Co (P6<sub>3</sub>/mmc, no. 194), C in an interstitial position (C<sub>i</sub>), FM order, most stable configuration, 6 Co around C, C from CH<sub>4</sub> decomposition with H<sub>2</sub> evolution; RPBE (remark: this method missed its lab check on heats of solution); solution energy without ZPE correction: 2.19 eV; solution energy E<sub>sol</sub> including zero-point energy: 1.66 eV
c-SrTiO<sub>3</sub>:H (Pm-3m) with H_O on 2.08% of O sites, 1.0×10²¹ cm⁻³, periodic neutral impurities, r2SCAN lattice of the undoped host, spin-orbit coupling neglected; r²SCAN (remark: not checked against measurements); doping-induced shift of the lowest sublevel of the split valence band edge: -0.247 eV; SW of the lowest VBM sublevel: 15 %; shift of the second-lowest VBM sublevel (doped − undoped): -0.056 eV; second-lowest-sublevel spectral weight of the split valence band edge E<sub>v</sub>: 46 %; ΔE<sub>VB</sub> of the third-lowest split valence band edge level on doping: -0.001 eV; third-lowest split VB-edge level spectral weight: 33 %
interstitial H near the interface of SiO2 on relaxed Si0.25Ge0.75(001), 8.7 Å from interface 1 on the Si<sub>0.25</sub>Ge<sub>0.75</sub> side, q = +1: bonded to 1 Ge and 1 Si, q = -1: bonded to 1 Si; HISS (remark: one site in one model; its depth differs with its charge; the same calculation in HSE06 missed its lab check); Fermi level position above the Si<sub>0.25</sub>Ge<sub>0.75</sub> VBM where the stable charge state changes between +1 and -1: 0.64 eV
thermal ALD of Mo on Mo(110) from MoCp2Cl2, then B2H6, doses: 10 Pa for 2 s then 100 Pa for 10 s, with 5 s purges; a mean-field microkinetic model on r²SCAN+rVV10//rev-vdW-DF2 (worse than guessing on published processes) (remark: this model missed its lab check; the precursor already loosens a ligand as it lands; the model has no sink for the precursor's carbon, so any that stays limits growth; no growth of Mo, with solid B favoured; that may be false, as this functional puts deposition too far uphill); net Mo GPC at 200 °C: 0.00 atoms/nm²; net Mo GPC at 300 °C: 0.00 atoms/nm²; net Mo GPC at 400 °C: 0.00 atoms/nm²
zincblende GaAs, vacancy–B defect pair (V<sub>As</sub>–B<sub>Ga</sub>), charge +3, atom: As with 1 B at 2.05 Å and 3 Ga at 2.52 to 2.53 Å, 2.1 Å from the defect; r²SCAN ΔSCF (remark: such values missed their lab check; one k-point can split like atoms by about 0.3 eV); ΔBE(As 3d) vs. defect-free bulk: 0.93 eV; initial-state contribution to the As 3d core-level shift relative to the perfect crystal: 0.93 eV; core-hole screening component of the arsenic 3d XPS chemical shift vs. the defect-free crystal: 0.00 eV
SiO<sub>2</sub> on fully strained Si<sub>0.75</sub>Ge<sub>0.25</sub>(001) (a<sub>∥</sub> = a_Si), Si dangling bond (backed by two Si and one Ge, a centre of the Pb family) with added NH2 near the interface, 0.9 Å from interface 1 on the Si<sub>0.75</sub>Ge<sub>0.25</sub> side; r²SCAN (remark: one site in one model; shallow levels aren't counted; a lower structure may be missing); sole stable charge state within the Si<sub>0.75</sub>Ge<sub>0.25</sub> band gap: 0.00 e
fluorinated monoclinic HfO2(-111), with 18.3 F per nm², reaction Hf* + 4 F* + NH3(g) → Hf vacancy + HfF4(NH3)(g) at a top Hf atom (originally bonded to 6 F; already out on the surface, 6.3 Å from its lattice site), in a rebuilt form of the surface, 1.31 nm² cell; ωB97M-V//r²SCAN+rVV10 (remark: not checked against measurements; the surface has many rebuilt forms, and lower ones may exist; the surface is metastable, as it has a lower form); net reaction energy per atom removed: 1.48 eV
α-quartz SiO<sub>2</sub> (P3<sub>2</sub>21, no. 154), Cd atom occupying a Si lattice site (Cd<sub>Si</sub>), charge +1, spin 3/2, about C1 symmetry, nucleus: Si with 4 O at 1.59 to 1.67 Å, 4.01 Å from the atom with the most spin; HSE06 (remark: a lower, rearranged state exists); spin-up minus spin-down electron count in the atom's Voronoi cell: -0.004 electrons; s-projected spin magnetization within the atom's PAW sphere: -0.004 electrons; integrated p spin density inside the atomic PAW sphere: -0.009 electrons; d contribution to the site's PAW-sphere spin magnetisation: 0.003 electrons
bare β-Si3N4(0001), C atom (in C6H18N3Si; bonded to 3 H and N; C-N 1.49 Å) of reacted SiH(NMe2)3 (split into C6H18N3Si (on N and Si) and H (on N)), coverage 0.67 per nm²; HSE06 ΔSCF on r²SCAN+rVV10 geometries (remark: not checked against measurements; the surface is metastable, as it has a lower form; other products may be lower); C 1s CLS (ref.: C bonded to 3 H and N in SiH(NMe2)3 gas): -0.61 eV
reaction S(O)<sub>2</sub>(OH)(OOH) + SiH<sub>2</sub>(OH)(AsH<sub>2</sub>) → H<sub>2</sub>SO<sub>4</sub> + SiH<sub>2</sub>(OH)(OAsH<sub>2</sub>) in aqueous solution, solutes in molecular (undissociated) form, 1 M in pure water, implicit solvation only; ωB97M-V/C-PCM//B3LYP-D4 (remark: checked against only a few measurements); ΔG<sub>rxn</sub> at 25 °C: -402.5 kJ mol⁻¹
Ru<sub>2</sub>Al<sub>3</sub> intermetallic (I4/mmm, no. 139), vacancy-mediated Be diffusion, substitutional on the Ru site, paired with V_Ru; PBEsol on r²SCAN geometries (remark: the same calculation in r2SCAN missed its lab check); extrinsic diffusion activation energy (fixed vacancy concentration): 2.74 eV
Ta (Im-3m, no. 229), rhenium atoms randomly occupying tantalum lattice sites, 12.0 defects per 100 lattice sites, static lattice, directionally averaged; PBEsol + Kubo-Greenwood; ρ<sub>res</sub>: 10.7 μΩ·cm; residual electrical resistivity normalized by defect concentration: 0.89 μΩ cm per % of sites
cubic TiSrO<sub>3</sub>, K in an interstitial position (K<sub>i</sub>); DD-RSH-CAM (remark: a lower state may be missing; this method missed its lab check); maximum stable charge state, q<sub>max</sub>: 1 e; lowest stable charge state q: 0.00 e
m-phase HfO<sub>2</sub>(010) film between TiN(001) contacts with 3.7 added oxygen atoms per square nanometer, Ti atom (bonded to 5 N at 2.02 to 2.21 Å and 1 H at 2.10 Å; bonded to the added H; in the electrode's outer plane) at H on O's site (2.0 Å into the monoclinic HfO2(010) from the electrode's outer plane) in a stack; r²SCAN ΔSCF (remark: atoms' shifts narrowly missed their lab check; one small model of the interface); Ti 2p binding energy shift with respect to the same atom without the defect: -0.45 eV
the aqueous cleavage of the Nb-N bond of NbO(OH)2-NHNbO(OH)2 (a cluster model of the oxidised surface of a nitride of Nb) by H3PO4, 3 further explicit waters, etchant at 1 mol/L, a path on which the metal first binds the new group; B3LYP-D4/C-PCM (remark: this method missed its lab check; the metal has fewer neighbors than in many solids, so may react far more easily than its film; the metal may hold too few waters; ωB97M-V's barriers on metals are below measured ones; forms with a further bridge, which can be much lower, were left out); ΔG at 25 °C from the lower to the upper of the two points defining the ωB97M-V barrier: 41.5 kJ mol⁻¹
a single Mg adatom at an A step (with a square microfacet) of Ti(0001); r²SCAN+rVV10 (remark: this method missed its lab check on barriers); terrace migration energy for hopping, upper terrace: 0.263 eV; hop barrier for an adatom attached at the step's foot, moving along the step: 0.173 eV; step-descent barrier by hopping, from the upper step edge: 0.937 eV; saddle-point energy for hopping down the step relative to the terrace-diffusion saddle point: 0.674 eV; energy barrier for an adatom at the upper step edge to descend by exchange with a step-edge atom: 0.945 eV; Ehrlich-Schwoebel (ES) barrier, exchange mechanism, as descent saddle minus terrace saddle: 0.682 eV